| formula | symmetry | theory | remark | E<sub>form</sub> [eV/atom] |
|---|---|---|---|---|
| PdAuCa<sub>2</sub> | P4/mmm | rev-vdW-DF2 | - | -0.73 |
| BiInCs<sub>2</sub>I<sub>6</sub> | R-3 | MS-B86bl | - | -0.96 |
| LaYCd2 | Fm-3m | MS-B86bl | doubtful: it includes the strain energy of another functional's geometry | -0.38 |
| Ni<sub>2</sub>NbTi<sub>3</sub> | Fmm2 | HSE06 hybrid DFT | - | -0.22 |
| Hg<sub>2</sub>CdSeTe<sub>2</sub> | I-4m2 | PET-OMAD-S (machine-learned potential) | - | -0.23 |
| SnCu<sub>2</sub>Zr | Fm-3m | vdW-DF-C09 | - | -0.18 |
| GaCu<sub>7</sub> | Fm-3m | WC | - | -0.06 |
| In<sub>2</sub>NAs | Pmc2<sub>1</sub> | DFT (PBEsol) | - | 0.03 |
| AlMo<sub>4</sub> | I4/m | r2SCAN+SOC | - | -0.12 |
| InTi<sub>3</sub> | I4/mmm | HSE06 hybrid DFT | doubtful: it includes the strain energy of another functional's geometry | -0.15 |
| ordered HgS<sub>0.2</sub>Se<sub>0.6</sub>Te<sub>0.2</sub> | R3m | r2SCAN+rVV10 | - | -0.20 |
| Re3MoSe2Te6 | P3m1 | r2SCAN+rVV10 | - | -0.01 |
| NiTa<sub>3</sub> | P4/mmm | PET-OMat-S (machine-learned potential) | - | -0.05 |
| PtTiSi | F-43m | HSE06 hybrid DFT | doubtful: it includes the strain energy of another functional's geometry | -1.12 |
| BaAg2O2 | I41/amd | optB86b-vdW | doubtful: it includes the strain energy of another functional's geometry | -1.30 |
| Ga<sub>2</sub>Sr<sub>3</sub>As<sub>4</sub> | C2/m | HSE06 hybrid DFT | - | -0.94 |